Relaxed structures from a DFT study of these cases, among others:
- the reaction HF(g) → HF(surface, split or whole) on a rearranged form of bare monoclinic HfO2(001), after adsorbing 0.9 HF per nm²
- the reaction HF(g) → HF(surface, split or whole) on a rearranged form of bare monoclinic HfO2(001), after adsorbing 2.8 HF per nm²
- the removal of one surface atom as H2O(g) on a rearranged form of bare monoclinic HfO2(001), after adsorbing 2.8 HF per nm²
- the reaction HF(g) → HF(surface, split or whole) on a rearranged form of bare monoclinic HfO2(001), after adsorbing 5.7 HF per nm²
- the removal of one surface atom as HfF4(g) on a rearranged form of bare monoclinic HfO2(001), after adsorbing 5.7 HF per nm²
- the removal of one surface atom as H2O(g) on a rearranged form of bare monoclinic HfO2(001), after adsorbing 5.7 HF per nm²
- the reaction HF(g) → HF(surface, split or whole) on a rearranged form of bare monoclinic HfO2(001), after adsorbing 8.5 HF per nm²
- the removal of one surface atom as HfF4(g) on a rearranged form of bare monoclinic HfO2(001), after adsorbing 8.5 HF per nm²

They can include metastable forms and reference structures, such as a clean host or a free molecule. Learned potentials proposed many of the starting structures, and made any amorphous part.

The surface at one coverage (FHHf32O64), relaxed in r2SCAN+rVV10 with the first 24 atoms held:
98
Lattice="10.179 0 0 0 10.3684 0 0 0 29" pbc="T T F"
O 4.043 3.686 2
O 9.132 3.686 2
O 4.043 8.87 2
O 9.132 8.87 2
O 1.29 1.035 2.263
O 6.38 1.035 2.263
O 1.29 6.219 2.263
O 6.38 6.219 2.263
Hf 2.806 4.949 2.895
Hf 7.896 4.949 2.895
Hf 2.806 10.133 2.895
Hf 7.896 10.133 2.895
Hf 0.106 2.399 3.099
Hf 5.196 2.399 3.099
Hf 0.106 7.583 3.099
Hf 5.196 7.583 3.099
O 1.55 3.67 3.667
O 6.64 3.67 3.667
O 1.55 8.854 3.667
O 6.64 8.854 3.667
O 3.633 1.3 3.998
O 8.723 1.3 3.998
O 3.633 6.484 3.998
O 8.723 6.484 3.998
O 3.926 3.966 4.594
O 9.014 3.965 4.589
O 3.934 9.148 4.563
O 9.023 9.151 4.57
O 0.874 1.598 4.997
O 5.966 1.589 4.994
O 0.872 6.776 4.981
O 5.965 6.768 4.982
Hf 7.579 7.965 5.448
Hf 2.471 2.809 5.479
Hf 7.557 2.805 5.468
Hf 2.483 7.976 5.455
Hf 4.74 0.22 5.811
Hf 9.843 0.223 5.819
Hf 4.748 5.414 5.827
Hf 9.847 5.409 5.82
O 1.221 4.147 6.311
O 6.31 4.15 6.309
O 6.313 9.326 6.286
O 1.241 9.355 6.279
O 3.174 1.281 6.747
O 8.265 1.296 6.743
O 3.184 6.456 6.696
O 8.291 6.466 6.703
O 3.629 9.019 7.111
O 8.706 9.023 7.123
O 3.564 3.806 7.202
O 8.654 3.82 7.19
O 0.499 6.199 7.641
O 0.419 0.983 7.694
O 5.513 0.966 7.683
O 5.582 6.206 7.658
Hf 7.157 10.112 8.044
Hf 7.125 4.932 8.1
Hf 2.074 4.955 8.1
Hf 2.095 10.133 8.081
Hf 9.522 7.636 8.445
Hf 4.249 2.305 8.539
Hf 9.369 2.364 8.494
Hf 4.432 7.677 8.473
O 0.951 8.754 8.927
O 0.654 3.709 8.965
O 5.753 3.671 8.964
O 6.07 8.769 9.009
O 2.961 6.462 9.291
O 8.006 6.458 9.292
O 7.763 1.242 9.375
O 2.613 1.286 9.399
O 3.381 9.094 9.711
O 8.483 9.073 9.777
O 3.042 3.944 9.863
O 8.127 3.891 9.856
O 0.181 6.819 10.332
O 4.975 1.57 10.376
O 10.124 1.563 10.407
O 5.305 6.833 10.384
Hf 7.064 7.741 10.713
Hf 1.909 7.863 10.702
Hf 1.452 2.882 10.818
Hf 6.421 2.878 10.827
Hf 9.191 5.323 10.923
Hf 8.599 0.431 11.032
Hf 4.038 5.408 10.963
Hf 3.377 0.322 11.251
O 1.782 9.519 11.713
O 0.365 4.193 11.78
O 5.395 4.214 11.785
O 7.918 6.402 11.909
O 2.808 6.534 11.923
O 7.602 1.767 11.984
O 7.32 9.358 12.011
O 2.573 1.906 12.066
F 4.757 9.885 12.388
H 6.568 9.687 12.536

The surface at one coverage (F3H3Hf32O64), relaxed in r2SCAN+rVV10 with the first 24 atoms held:
102
Lattice="10.179 0 0 0 10.3684 0 0 0 29" pbc="T T F"
O 4.043 3.686 2
O 9.132 3.686 2
O 4.043 8.87 2
O 9.132 8.87 2
O 1.29 1.035 2.263
O 6.38 1.035 2.263
O 1.29 6.219 2.263
O 6.38 6.219 2.263
Hf 2.806 4.949 2.895
Hf 7.896 4.949 2.895
Hf 2.806 10.133 2.895
Hf 7.896 10.133 2.895
Hf 0.106 2.399 3.099
Hf 5.196 2.399 3.099
Hf 0.106 7.583 3.099
Hf 5.196 7.583 3.099
O 1.55 3.67 3.667
O 6.64 3.67 3.667
O 1.55 8.854 3.667
O 6.64 8.854 3.667
O 3.633 1.3 3.998
O 8.723 1.3 3.998
O 3.633 6.484 3.998
O 8.723 6.484 3.998
O 3.933 3.97 4.565
O 9.023 3.963 4.565
O 3.932 9.151 4.588
O 9.018 9.157 4.578
O 0.862 1.605 5.006
O 5.958 1.593 5
O 0.868 6.79 5.002
O 5.957 6.79 4.995
Hf 2.485 2.796 5.448
Hf 7.573 2.796 5.458
Hf 2.476 7.992 5.473
Hf 7.56 7.995 5.461
Hf 4.75 0.219 5.836
Hf 9.834 0.223 5.829
Hf 4.733 5.42 5.812
Hf 9.843 5.396 5.81
O 1.245 4.162 6.273
O 6.328 4.181 6.257
O 6.321 9.347 6.311
O 1.256 9.383 6.274
O 3.184 1.298 6.733
O 8.262 1.281 6.739
O 3.173 6.479 6.729
O 8.274 6.474 6.717
O 3.614 3.842 7.125
O 8.707 3.814 7.129
O 8.681 9.01 7.147
O 3.605 9.023 7.191
O 0.425 0.961 7.715
O 5.535 0.988 7.689
O 0.426 6.129 7.682
O 5.53 6.183 7.677
Hf 7.163 4.95 8.036
Hf 2.065 4.929 8.072
Hf 2.063 10.131 8.097
Hf 7.172 10.16 8.096
Hf 4.327 2.419 8.456
Hf 9.445 2.405 8.516
Hf 9.383 7.542 8.453
Hf 4.354 7.579 8.527
O 5.949 3.582 8.911
O 0.811 8.738 8.866
O 0.872 3.565 8.961
O 5.892 8.86 9.007
O 2.793 1.311 9.349
O 7.86 6.431 9.333
O 7.882 1.309 9.403
O 2.77 6.435 9.356
O 3.236 3.906 9.738
O 8.277 3.937 9.688
O 3.128 9.114 9.83
O 8.287 9.1 9.752
O 5.17 1.677 10.371
O 10.174 6.766 10.373
O 5.107 6.864 10.395
O 0.035 1.66 10.468
Hf 6.812 2.808 10.705
Hf 1.557 7.975 10.749
Hf 1.772 2.72 10.819
Hf 6.639 8.128 10.919
Hf 3.961 0.233 10.988
Hf 3.743 5.49 11.025
Hf 8.787 5.468 11.002
Hf 9.113 0.058 11.055
F 0.251 4.21 11.541
O 5.517 4.335 11.564
O 0.523 9.407 11.609
O 5.368 9.428 11.752
O 2.646 1.299 11.937
O 7.498 6.582 11.92
O 7.62 1.293 12
O 2.651 6.848 11.955
H 6.101 4.889 12.11
F 7.923 3.887 12.159
O 2.674 4.079 12.215
F 7.99 9.175 12.285
H 7.034 0.706 12.501
H 2.109 4.465 12.89

The surface at one coverage (F6H6Hf32O64), relaxed in r2SCAN+rVV10 with the first 24 atoms held:
108
Lattice="10.179 0 0 0 10.3684 0 0 0 29" pbc="T T F"
O 4.043 3.686 2
O 9.132 3.686 2
O 4.043 8.87 2
O 9.132 8.87 2
O 1.29 1.035 2.263
O 6.38 1.035 2.263
O 1.29 6.219 2.263
O 6.38 6.219 2.263
Hf 2.806 4.949 2.895
Hf 7.896 4.949 2.895
Hf 2.806 10.133 2.895
Hf 7.896 10.133 2.895
Hf 0.106 2.399 3.099
Hf 5.196 2.399 3.099
Hf 0.106 7.583 3.099
Hf 5.196 7.583 3.099
O 1.55 3.67 3.667
O 6.64 3.67 3.667
O 1.55 8.854 3.667
O 6.64 8.854 3.667
O 3.633 1.3 3.998
O 8.723 1.3 3.998
O 3.633 6.484 3.998
O 8.723 6.484 3.998
O 3.936 3.968 4.558
O 9.026 3.968 4.558
O 3.937 9.154 4.569
O 9.026 9.154 4.569
O 0.861 1.609 5.015
O 5.951 1.609 5.015
O 0.858 6.799 5.009
O 5.948 6.799 5.009
Hf 2.488 2.801 5.452
Hf 7.578 2.801 5.452
Hf 2.482 7.992 5.457
Hf 7.572 7.992 5.457
Hf 4.758 0.208 5.834
Hf 9.847 0.208 5.834
Hf 4.739 5.403 5.815
Hf 9.829 5.403 5.815
O 1.253 4.194 6.244
O 6.343 4.194 6.244
O 1.267 9.377 6.271
O 6.357 9.377 6.271
O 3.166 6.472 6.736
O 8.255 6.472 6.736
O 3.172 1.284 6.762
O 8.261 1.284 6.762
O 3.604 3.814 7.11
O 8.694 3.814 7.11
O 3.627 9.007 7.13
O 8.716 9.007 7.13
O 0.414 0.926 7.721
O 5.504 0.926 7.721
O 0.412 6.133 7.698
O 5.501 6.133 7.698
Hf 2.074 4.958 8.032
Hf 7.164 4.958 8.033
Hf 2.102 10.142 8.093
Hf 7.191 10.142 8.093
Hf 4.285 2.349 8.482
Hf 9.374 2.349 8.482
Hf 4.335 7.587 8.489
Hf 9.424 7.587 8.489
O 0.817 3.573 8.865
O 5.907 3.573 8.865
O 0.914 8.693 8.883
O 6.003 8.693 8.884
O 2.717 1.28 9.441
O 7.806 1.28 9.441
O 2.778 6.469 9.38
O 7.867 6.469 9.38
O 3.173 3.939 9.659
O 8.262 3.939 9.659
O 3.256 9.126 9.712
O 8.345 9.126 9.712
O 5.029 1.706 10.377
O 10.118 1.706 10.377
O 0.004 6.856 10.429
O 5.093 6.856 10.429
Hf 1.558 2.909 10.74
Hf 6.647 2.909 10.74
Hf 1.745 7.944 10.687
Hf 6.835 7.944 10.687
Hf 3.931 5.28 10.982
Hf 9.02 5.28 10.982
Hf 3.834 0.267 11.163
Hf 8.923 0.267 11.163
O 0.478 4.349 11.544
O 5.567 4.349 11.544
O 0.469 9.404 11.456
O 5.559 9.404 11.456
O 2.197 1.33 11.989
O 7.287 1.33 11.989
O 2.441 6.379 11.999
O 7.531 6.379 11.999
F 2.951 3.816 12.149
F 8.041 3.816 12.149
H 1.766 5.714 12.241
H 6.855 5.714 12.241
F 2.846 8.969 12.154
F 7.936 8.969 12.154
H 0.849 9.826 12.243
H 5.938 9.825 12.243
H 2.412 1.54 12.907
H 7.502 1.54 12.907
F 4.464 0.742 12.962
F 9.553 0.742 12.962

The surface at one coverage (F9H9Hf32O64), relaxed in r2SCAN+rVV10 with the first 24 atoms held:
114
Lattice="10.179 0 0 0 10.3684 0 0 0 29" pbc="T T F"
O 4.043 3.686 2
O 9.132 3.686 2
O 4.043 8.87 2
O 9.132 8.87 2
O 1.29 1.035 2.263
O 6.38 1.035 2.263
O 1.29 6.219 2.263
O 6.38 6.219 2.263
Hf 2.806 4.949 2.895
Hf 7.896 4.949 2.895
Hf 2.806 10.133 2.895
Hf 7.896 10.133 2.895
Hf 0.106 2.399 3.099
Hf 5.196 2.399 3.099
Hf 0.106 7.583 3.099
Hf 5.196 7.583 3.099
O 1.55 3.67 3.667
O 6.64 3.67 3.667
O 1.55 8.854 3.667
O 6.64 8.854 3.667
O 3.633 1.3 3.998
O 8.723 1.3 3.998
O 3.633 6.484 3.998
O 8.723 6.484 3.998
O 3.943 3.973 4.556
O 9.031 3.967 4.557
O 3.938 9.15 4.559
O 9.031 9.154 4.561
O 0.861 1.609 5.008
O 5.94 1.629 5.034
O 0.86 6.794 5.005
O 5.938 6.816 5.035
Hf 2.493 2.798 5.442
Hf 2.486 7.983 5.447
Hf 7.578 2.814 5.457
Hf 7.585 7.989 5.457
Hf 4.758 0.198 5.826
Hf 9.836 0.218 5.828
Hf 4.755 5.39 5.829
Hf 9.836 5.398 5.825
O 1.27 4.198 6.239
O 6.384 4.238 6.229
O 1.259 9.38 6.247
O 6.379 9.395 6.24
O 3.173 1.285 6.751
O 8.246 1.295 6.781
O 3.175 6.473 6.755
O 8.256 6.474 6.776
O 3.625 3.808 7.092
O 8.72 3.827 7.11
O 3.61 8.997 7.106
O 8.717 9.006 7.116
O 5.467 0.846 7.736
O 0.413 0.947 7.693
O 0.435 6.136 7.68
O 5.468 6.051 7.773
Hf 2.096 4.952 8.034
Hf 2.079 10.141 8.046
Hf 7.18 4.921 8.088
Hf 7.196 10.136 8.073
Hf 4.33 2.358 8.449
Hf 9.363 2.375 8.492
Hf 9.39 7.542 8.481
Hf 4.316 7.57 8.472
O 6.065 3.345 8.719
O 0.861 3.54 8.839
O 6 8.664 8.804
O 0.857 8.729 8.865
O 2.727 1.276 9.42
O 2.732 6.459 9.422
O 7.797 1.277 9.483
O 7.812 6.463 9.45
O 3.248 3.959 9.643
O 8.323 3.933 9.696
O 3.215 9.14 9.672
O 8.331 9.125 9.698
O 10.169 1.64 10.325
O 0.006 6.805 10.322
O 5 1.725 10.395
O 4.976 7.003 10.427
Hf 1.685 2.785 10.604
Hf 1.69 7.946 10.63
Hf 6.734 2.776 10.724
Hf 6.774 7.986 10.657
F 5.776 4.608 10.797
Hf 3.814 0.227 11.111
Hf 3.888 5.416 11.067
Hf 8.989 0.221 11.154
Hf 8.943 5.412 11.155
O 5.579 9.508 11.408
O 0.477 4.19 11.492
O 0.428 9.294 11.537
O 2.168 1.231 11.937
O 7.366 1.221 11.988
O 2.31 6.435 11.98
O 7.342 6.488 11.983
F 2.928 3.712 12.06
F 7.966 3.803 12.121
F 2.858 8.95 12.125
H 6.05 10.005 12.097
F 7.907 8.977 12.152
H 0.831 4.594 12.299
H 0.78 9.676 12.354
O 5.68 2.981 12.77
F 9.641 0.73 12.948
H 2.283 1.406 12.877
H 7.517 1.493 12.902
F 4.594 5.497 12.905
F 9.62 5.939 12.937
H 2.467 6.649 12.907
H 7.541 6.699 12.902
F 4.404 0.752 12.973
H 5.051 2.26 12.989
H 5.314 3.841 13.044

The surface at one coverage (F12H12Hf32O64), relaxed in r2SCAN+rVV10 with the first 24 atoms held:
120
Lattice="10.179 0 0 0 10.3684 0 0 0 29" pbc="T T F"
O 4.043 3.686 2
O 9.132 3.686 2
O 4.043 8.87 2
O 9.132 8.87 2
O 1.29 1.035 2.263
O 6.38 1.035 2.263
O 1.29 6.219 2.263
O 6.38 6.219 2.263
Hf 2.806 4.949 2.895
Hf 7.896 4.949 2.895
Hf 2.806 10.133 2.895
Hf 7.896 10.133 2.895
Hf 0.106 2.399 3.099
Hf 5.196 2.399 3.099
Hf 0.106 7.583 3.099
Hf 5.196 7.583 3.099
O 1.55 3.67 3.667
O 6.64 3.67 3.667
O 1.55 8.854 3.667
O 6.64 8.854 3.667
O 3.633 1.3 3.998
O 8.723 1.3 3.998
O 3.633 6.484 3.998
O 8.723 6.484 3.998
O 3.948 3.973 4.548
O 9.037 3.973 4.548
O 3.948 9.157 4.548
O 9.037 9.157 4.548
O 0.837 1.647 5.051
O 5.926 1.647 5.051
O 0.837 6.831 5.051
O 5.926 6.831 5.051
Hf 2.499 2.805 5.446
Hf 7.588 2.805 5.446
Hf 2.499 7.989 5.446
Hf 7.588 7.989 5.446
Hf 4.75 0.199 5.832
Hf 9.839 0.199 5.832
Hf 4.75 5.383 5.832
Hf 9.839 5.383 5.832
O 1.315 4.253 6.206
O 6.405 4.253 6.205
O 1.315 9.438 6.205
O 6.405 9.438 6.205
O 3.167 1.294 6.772
O 8.256 1.294 6.772
O 3.167 6.478 6.772
O 8.256 6.478 6.772
O 3.647 3.814 7.081
O 8.736 3.814 7.081
O 3.647 8.998 7.081
O 8.736 8.998 7.081
O 0.354 0.813 7.784
O 5.443 0.813 7.784
O 0.354 5.997 7.784
O 5.443 5.997 7.785
Hf 2.1 4.934 8.053
Hf 7.189 4.934 8.053
Hf 2.1 10.118 8.053
Hf 7.189 10.118 8.053
Hf 4.328 2.385 8.454
Hf 9.418 2.385 8.454
Hf 4.328 7.569 8.454
Hf 9.418 7.569 8.454
O 1.008 3.344 8.701
O 6.097 3.344 8.7
O 1.008 8.528 8.7
O 6.097 8.528 8.7
O 2.74 1.277 9.464
O 7.829 1.277 9.464
O 2.74 6.461 9.464
O 7.829 6.462 9.464
O 3.269 3.955 9.638
O 8.358 3.955 9.638
O 3.269 9.14 9.638
O 8.358 9.14 9.638
O 5.015 1.826 10.411
O 10.104 1.826 10.411
O 5.015 7.01 10.411
O 10.104 7.01 10.411
Hf 1.698 2.772 10.692
Hf 6.788 2.772 10.691
Hf 1.698 7.957 10.691
Hf 6.788 7.957 10.691
F 0.723 4.583 10.849
F 5.813 4.583 10.849
F 0.723 9.767 10.848
F 5.813 9.767 10.848
Hf 3.907 0.228 11.024
Hf 8.996 0.228 11.024
Hf 3.907 5.412 11.025
Hf 8.996 5.412 11.025
O 2.389 1.243 11.946
O 7.479 1.244 11.946
O 2.389 6.428 11.946
O 7.478 6.428 11.946
F 3.034 3.78 12.062
F 8.123 3.78 12.063
F 3.034 8.965 12.062
F 8.123 8.965 12.062
O 0.694 2.921 12.831
O 5.783 2.921 12.831
O 0.694 8.106 12.83
O 5.783 8.106 12.831
F 4.686 0.458 12.885
F 9.776 0.458 12.885
H 2.385 1.385 12.897
H 7.474 1.385 12.897
F 4.686 5.643 12.885
F 9.775 5.643 12.886
H 2.384 6.569 12.897
H 7.473 6.569 12.897
H 0.106 2.157 12.994
H 5.195 2.158 12.993
H 0.105 7.343 12.993
H 5.194 7.343 12.994
H 0.228 3.739 13.066
H 5.318 3.74 13.065
H 0.229 8.925 13.065
H 5.318 8.925 13.065

The surface at one coverage (F18H18Hf32O64), relaxed in r2SCAN+rVV10 with the first 24 atoms held:
132
Lattice="10.179 0 0 0 10.3684 0 0 0 29" pbc="T T F"
O 4.043 3.686 2
O 9.132 3.686 2
O 4.043 8.87 2
O 9.132 8.87 2
O 1.29 1.035 2.263
O 6.38 1.035 2.263
O 1.29 6.219 2.263
O 6.38 6.219 2.263
Hf 2.806 4.949 2.895
Hf 7.896 4.949 2.895
Hf 2.806 10.133 2.895
Hf 7.896 10.133 2.895
Hf 0.106 2.399 3.099
Hf 5.196 2.399 3.099
Hf 0.106 7.583 3.099
Hf 5.196 7.583 3.099
O 1.55 3.67 3.667
O 6.64 3.67 3.667
O 1.55 8.854 3.667
O 6.64 8.854 3.667
O 3.633 1.3 3.998
O 8.723 1.3 3.998
O 3.633 6.484 3.998
O 8.723 6.484 3.998
O 3.938 3.977 4.565
O 9.031 3.97 4.558
O 3.925 9.141 4.588
O 9.022 9.142 4.574
O 0.865 1.61 5.006
O 5.949 1.613 4.995
O 0.862 6.797 5.02
O 5.95 6.799 5.018
Hf 7.57 2.81 5.444
Hf 2.482 2.812 5.452
Hf 2.472 7.995 5.484
Hf 7.567 7.992 5.474
Hf 4.75 0.221 5.811
Hf 9.845 0.21 5.807
Hf 4.734 5.413 5.827
Hf 9.84 5.391 5.826
O 1.256 4.19 6.272
O 6.343 4.216 6.256
O 1.26 9.372 6.293
O 6.342 9.37 6.279
O 3.175 1.288 6.71
O 8.271 1.274 6.671
O 3.177 6.496 6.772
O 8.276 6.48 6.768
O 3.616 3.844 7.115
O 8.695 3.831 7.098
O 3.605 9.028 7.216
O 8.695 9.007 7.164
O 5.509 0.958 7.645
O 0.389 0.919 7.698
O 0.426 6.114 7.725
O 5.506 6.158 7.735
Hf 7.152 4.95 8.066
Hf 2.102 4.95 8.102
Hf 2.059 10.175 8.116
Hf 7.177 10.215 8.059
Hf 4.296 2.371 8.435
Hf 9.425 2.405 8.437
Hf 9.429 7.546 8.473
Hf 4.305 7.568 8.528
O 0.915 3.536 8.9
O 5.982 3.518 8.856
O 0.895 8.689 8.924
O 5.977 8.783 8.957
O 7.776 1.455 9.191
O 2.639 1.423 9.257
O 2.802 6.433 9.457
O 7.814 6.511 9.46
O 8.341 3.996 9.65
O 3.272 3.949 9.716
O 8.333 9.129 9.757
O 3.151 9.086 9.866
O 5.134 1.621 10.25
H 8.957 9.615 10.33
O 10.126 1.863 10.386
O 10.128 6.861 10.428
H 3.746 9.603 10.431
O 5.103 6.927 10.459
Hf 6.873 2.661 10.648
Hf 1.803 2.706 10.715
Hf 6.755 8.028 10.719
Hf 1.425 8.156 10.923
H 9.744 1.229 11.002
H 4.533 1.35 10.959
Hf 8.917 5.334 11.062
Hf 3.872 5.409 11.093
F 5.627 4.338 11.22
F 0.372 9.827 11.167
F 0.545 4.362 11.274
F 5.559 9.533 11.547
F 7.671 0.897 11.582
F 3.039 1.198 11.685
F 7.446 6.468 11.963
F 2.484 6.656 11.967
O 8.04 3.709 12.08
O 2.936 3.847 12.143
F 7.641 8.92 12.439
F 2.527 9.196 12.461
F 5.938 2.123 12.605
F 1.099 2.009 12.741
F 0.401 7.917 12.782
H 7.657 3.836 12.971
H 2.979 3.614 13.079
O 4.653 5.825 13.099
Hf 6.524 0.217 13.236
O 9.615 5.682 13.18
H 10.016 6.606 13.178
H 0.165 5.076 13.359
F 4.447 0.16 13.485
H 5.362 5.282 13.494
Hf 2.379 0.555 13.576
H 0.245 9.274 13.602
H 4.397 6.553 13.76
H 9.713 0.305 13.912
O 0.386 10.185 13.968
F 8.168 0.85 14.108
O 6.652 4.271 14.372
F 3.128 2.16 14.478
H 6.418 3.402 14.747
F 6.367 9.281 14.7
O 4.258 7.613 14.882
H 5.039 8.198 14.88
H 4.842 1.756 14.982
H 3.512 8.227 14.961
O 5.805 1.612 15.102
H 7.136 4.748 15.053
F 2.663 9.909 15.217
H 5.904 1.088 15.906
